Task: estimate the r²SCAN result for pyrite-type zinc disulfide.
Answer: compression modulus 81 GPa

Q: What does r²SCAN give for the (100) surface plane of monoclinic Rh2Ir2Si3Sb (space group #14)?
A: The specific surface energy is 0.8 J/m2.

Q: What does r²SCAN give for monoclinic Ni3W7O20 (space group #12)?
A: The mass per unit volume is 9.19 g/cm^3, the decomposition energy (negative if stable) is 85 meV atom⁻¹, the cohesive energy is 6.22 eV atom⁻¹ and the Fermi-level density of states is 0.14 per eV per atom.

Task: estimate the r2SCAN+rVV10 result for the (101) surface plane of tetragonal Cd2GeTe4 (space group #82) (remark: may be polar).
Answer: specific surface energy 0.5 J/m2

Q: What does r²SCAN give for cubic NaMgF3 (sodium magnesium fluoride) (space group #221)?
A: The shear modulus of elasticity is 48 GPa and the elastic modulus (E) is 121 GPa.
When NaMgF3 (orthorhombic perovskite) is measured, the shear modulus is 46.7 GPa (298 K, isotropic average).

Q: What does r²SCAN give for trigonal HfTi2Ru3 (space group #164)?
A: The computed electronic band gap is 0.0 eV.

Task: estimate the HSE06 result for orthorhombic K3TaSe4 (space group #40).
Answer: computed electronic band gap 3.0 eV

Task: estimate the r²SCAN result for a neutral O vacancy in GdInO3 (space group P63cm) (O-rich).
Answer: formation energy E_f 4.0 eV

Task: estimate the PBEsol result for rhombohedral LaPdPt2 (space group #166).
Answer: compression modulus 165 GPa

Q: What does r²SCAN give for rhombohedral Ba3W2O9 (space group #167)?
A: The ΔEf is -2.9 eV atom⁻¹.

Q: What does r²SCAN give for hexagonal LiInN (space group #187)?
A: The ΔEf is -0.3 eV atom⁻¹.

Q: What does RPA, on RPBE's structures give for the (201) surface plane of orthorhombic PdAg3 (space group #65) (sites: 1)?
A: The adsorption energy ΔE_ads of O at the random-phase approximation (RPA) level is 1.75 eV, the OH adsorption energy (RPA) is 0.50 eV and the RPA adsorption energy of O relative to that of OH is 1.25 eV.

Task: estimate the r2SCAN+rVV10 result for monoclinic Zn2BeS3 (space group #9).
Answer: mass per unit volume 3.72 g/cm^3, decomposition energy (negative if stable) 20 meV atom⁻¹ and cohesive energy 3.79 eV atom⁻¹

Q: What does r2SCAN+U give for monoclinic AgPd7O12 (space group #10)?
A: The compression modulus is 180 GPa.

Task: estimate the r2SCAN+U result for NiCr2O7 (space group R-3).
Answer: shear modulus of elasticity 25 GPa and elastic modulus (E) 57 GPa

Task: estimate the HSE06 result for orthorhombic SnB2O4 (space group #60).
Answer: computed lowest direct bandgap 3.62 eV, computed Eg (with SOC) 3.58 eV, mass per unit volume 4.08 g/cm^3 and decomposition energy (negative if stable) 56 meV atom⁻¹

Task: estimate the r²SCAN result for a neutral vacancy on the hafnium sublattice (V_Hf) in tetragonal Hf2Sb (space group #139).
Answer: change in net magnetic moment per vacancy 0.00 μB

Q: What does r2SCAN+U+rVV10 give for NiCrO4 (space group R-3)?
A: The largest local moment is 1.63 μB, the magnetisation μ0M is 0.00 T and the magnetic energy difference ΔE = E_other − EFM (lowest-energy other order) is -53 meV per magnetic atom.

Task: estimate the r²SCAN result for orthorhombic SbAsO4 (space group #62).
Answer: magnetization M 0.0 Bohr magnetons per atom

Task: estimate the r²SCAN result for La47Ni15InN (space group Cm).
Answer: ΔEf -0.2 eV atom⁻¹

Task: estimate the r²SCAN result for trigonal Zn2Hf4N3 (space group #164).
Answer: mass per unit volume 11.87 g/cm^3, decomposition energy (negative if stable) 106 meV atom⁻¹, cohesive energy 6.02 eV atom⁻¹ and Fermi-level density of states 0.33 per eV per atom

Q: What does PBE0 give for triclinic Ba23Sr6CuO30 (space group #1) (remark: the magnetic order is undecided)?
A: The largest local moment is 0.67 μB and the magnetisation μ0M is 0.01 T.

Task: estimate the r²SCAN result for monoclinic BaNbF6 (space group #12) (remark: the magnetic order is undecided).
Answer: largest local moment 0.48 μB, magnetisation μ0M 0.10 T and magnetic energy difference ΔE = E_other − EFM (lowest-energy other order) 0.0 meV per magnetic atom

Task: estimate the r²SCAN result for tetragonal BeSiN2 (beryllium silicon nitride) (space group #92).
Answer: magnetization M 0.0 Bohr magnetons per atom